crystal; space group; theory; remark; result
CsH2P; Cm, No. 8; DFT-r2SCAN; -; "density 3.058 g/cm³; mean distance to the nearest neighbour 1.909 Å; lattice constant a 5.924 Å; lattice constant b 6.109 Å; lattice constant c 4.978 Å; β of the conventional cell 90.02 °"
In2Tl3P3S3; Pmm2, No. 25; rSCAN; doubtful: it includes the strain energy of another functional's geometry; energy of mixing from In5P3S3 and Tl5P3S3 in the Pmm2 structure 9.928 meV/atom